First-principles data

When orthorhombic ScGe₂ (Cmcm) ((001) in-plane biaxial strain of +1%) is calculated with PET-OMat-S (machine-learned potential), the mean atomic volume is 18.9 Å3/atom. We ran HSE on MgZnO2 (I41/amd) and found that its mean atomic volume is 9.5 Å3/atom. When monoclinic GaIn₃P₃As (Pm) is calculated with r²SCAN, the mean atomic volume is 24.9 Å3/atom. When monoclinic AlZnSiN₃ (P2₁) is calculated with GGA-PBEsol, the static k value is 9.5. We ran LDA on CaMgNi4 (F-43m) and found that its calculated band gap is 0.00 eV. When monoclinic Zr₂Cu₄Se₃S₃ (Cm) is calculated with GGA-PBEsol, the formation energy from the elements is -0.83 eV/atom. We ran PBE0 on monoclinic AgYCaSrSe₄ (P2/m) ((001) in-plane biaxial strain of -0.8%) and found that its calculated direct band gap is 2.888 eV. We ran r²SCAN on monoclinic InCr₂Y₆N₃ (C2/m) (remark: not the ground state) and found that its formation energy from the elements is -0.86 eV/atom. We ran PET-OMat-S (machine-learned potential) on WTi2SiC4 (P3m1) and found that its mean atomic volume is 12.5 Å3/atom. When tetragonal Zn₄SnSe₅ (I-4) is calculated with HSE, the mean atomic volume is 25.6 Å3/atom. When tetragonal SnInCu₂Pd₂ (I4mm) ((110) in-plane biaxial strain of -0.8%) is calculated with GGA-PBEsol, the calculated band gap is 0.00 eV. When rhombohedral TiCl₂ (R3m) is calculated with r²SCAN+D3(BJ), the mean atomic volume is 19.0 Å3/atom. When orthorhombic Ga₃InPSb₂As (Pmm2) (-3% uniaxial strain parallel to [001]) is calculated with SevenNet-l3i5 (machine-learned potential), the lowest ω_opt(Γ) (< 0 if imaginary) is 56.31 cm-1. We ran PET-OMat-S+D3(BJ) (machine-learned potential) on orthorhombic CaKI₃ (Cmcm) and found that its formation energy from the elements is -1.88 eV/atom. When Y6InGa2P3 (C2/m) is calculated with GGA-PBEsol, the mean atomic volume is 24.0 Å3/atom. When tetragonal PdMoHf₂ (P4/mmm) is calculated with HSE, the density of states within about 0.2 eV of the Fermi energy is 0.519 states/eV per atom and the average electron speed at the Fermi level is 5.212 10⁵ m/s.